Compound  Space group  Functional  E_f [eV per atom]
AlLiGeO₄  Imma  r2SCAN meta-GGA  -2.48
half-Heusler SnPdTi  -  HSE06 hybrid DFT  -0.68
PbTlRbS₂  P2₁/m  r2SCAN+rVV10  -0.82
BiIn₃Ag  P4/nmm  r2SCAN meta-GGA  -0.03
LiFe2F7  I212121  r2SCAN+U  -2.71
Rh₆Ti₂B  P4/mmm  r2SCAN meta-GGA  -0.65
TiCuKI₆  R3  r2SCAN+rVV10  -0.82
Nd₄Te₃S₄  C2/m  DFT (PBE)  -1.71
Ba2BiPaO6  R-3  r2SCAN meta-GGA  -2.97
NiLaO₃  Pm3̄m  r2SCAN meta-GGA  -2.47
ULaTe₄  P4mm  r2SCAN meta-GGA  -1.33
Ba2B7O8N3  C2  r2SCAN meta-GGA  -2.42
TcCoLi₂O₄  C2  r2SCAN+U  -1.85
MoBa₃O₆  Fm3̄m  DFT (PBE)  -2.47
Nb₂Gd₄Na₂K₂O₁₃  C2/c  r2SCAN meta-GGA  -3.09
AgYPb₂Se₄  Cmmm  r2SCAN meta-GGA  -1.00
EuYIF4  P4/nmm  r2SCAN meta-GGA  -3.79
OsCrBa₂O₆  R3̄m  r2SCAN meta-GGA  -2.40
MgEuF₄  Cmcm  r2SCAN meta-GGA  -3.91
CsRb2P  Fm-3m  r2SCAN meta-GGA  -0.27
VLiF₃  R3̄  r2SCAN+U  -3.04
Mn₂Rb₃F₇  I4/mmm  r2SCAN+U+rVV10  -3.03
ReZrSi  P6̄2m  r2SCAN meta-GGA  -0.83
Zr3Nb2Bi3  P63/mcm  r2SCAN meta-GGA  -0.16
RhMnNi₂O₆  R3  r2SCAN meta-GGA  -1.36
RuIF₅  P1̄  r2SCAN+rVV10  -1.62
TaHf₂SrN₅  Cm  DFT (PBEsol)  -1.42
S₂O₂Cl₅  P1  r2SCAN+D4  -0.50
Al₁₁Ag₆Ca₂  R3̄m  r2SCAN meta-GGA  -0.17
PdPtI4  P42/m  optB86b-vdW  -0.09
RbKNaSb  P-3m1  HSEsol  -0.49
Fe₄Cu₂Tl₄O₉  C2  r2SCAN meta-GGA  -1.20